First-principles data

PdNiSi2 [Pmn21, no. 31] by vdW-DF → density of states within about 0.2 eV of the Fermi level 0.333 states/eV per atom
V3Mo3C4 [Amm2, no. 38] by GGA-PBE → largest spin moment on one atom 0.000 μB
tungsten carbide (WC) [P63mc, no. 186], -1% biaxial strain in the (0001) plane by r²SCAN → lattice constant a 3.128 Å, lattice constant c 11.88 Å, density 12.92 g/cm³, mean distance to the nearest neighbour 1.998 Å, shortest distance from C to its first shell of neighbours 1.993 Å, longest distance from C to its first shell of neighbours 2.056 Å; vs expt.: unstrained WC (simple hexagonal, P-6m2): density = 15.7 g/cm³
chalcopyrite AgInS2 [I-42d], -1% biaxial strain in the (110) plane by GGA-PBEsol (remark: doubtful: the gap is so narrow that the bands may be inverted) → hole mass (harmonic mean over directions) 0.149 m_e
Ni6MoSi6 [P6/mmm, no. 191], +2.4% biaxial strain in the (0001) plane, other dimensions held by GGA-PBE (remark: without LO-TO splitting) → top optical phonon 435 cm-1
D03 Fe3Ga by PET-OMat-S (machine-learned potential) → shear modulus (Hill average) 38.15 GPa, Young's modulus (Hill average) 102.0 GPa, elastic constant C11 105.2 GPa, elastic constant C12 103.7 GPa, elastic constant C44 123.6 GPa, Poisson's ratio (Hill average) 0.337
Sc2InGaSe6 [R3, no. 146] by GGA-PBE → computed smallest direct gap 0.448 eV
tetragonal strontium tungstate by MS2 (remark: doubtful: it includes the strain energy of another functional's geometry) → energy of formation -2.67 eV/atom; vs expt.: formation enthalpy = -1621.3 kJ/mol (298 K)